Task: estimate the B2GP-PLYP-D3(BJ)//ωB97X-D3(BJ) result for the gas-phase ion-pair formation e⁻ + SiH3(CH2SiMe3) → SiH3⁻ + CH2SiMe3⁺ (rearranged) + e⁻ (remark: not checked against measurements).
Answer: 0 K thermochemical threshold energy 8.92 eV

Q: What does r2SCAN-D4/SMD//B3LYP-D4 give for the HF + Si(SiH₃)(OSiH₃)₃ reaction yielding SiF(OSiH₃)₃ + SiH₄ in water (undissociated solutes at 1 mol L⁻¹ in pure water, no explicit solvent molecules) (remark: checked against only a few measurements; the continuum hydrates HF too weakly)?
A: The ΔG of reaction (25 °C) is -155.5 kJ/mol.